Computed values

tetragonal Pu1 Te2 [P4/nmm], (101) surface plane, slab thickness = 7.8 Å by DFT-PBEsol → WF 4.93 eV
L10 FeNi, (110) surface plane, slab thickness = 10.5 Å by DFT (LDA) → WF 4.96 eV